First-principles data

Calculations on GaN$_{6}$Sc$_{4}$Y (space group P4mm, #99) with DFT (PBE) (remark: doubtful: it includes the strain energy of another functional's geometry) yield a heat of formation of -1.50 eV/atom.
Calculations on CoPt$_{2}$Si$_{6}$ (space group I4/mmm, #139) with SCAN (remark: doubtful: it includes the strain energy of another functional's geometry) yield a heat of formation of -0.54 eV/atom.
With PBE+U, we obtain for Ba$_{3}$NbO$_{9}$V$_{2}$ (space group P1, #1) a heat of formation of -3.06 eV/atom.
With vdW-DF-cx, we obtain for AlMg$_{2}$Mn$_{3}$Se$_{8}$ (space group R-3m, #166) (remark: doubtful: it includes the strain energy of another functional's geometry) a heat of formation of -0.70 eV/atom.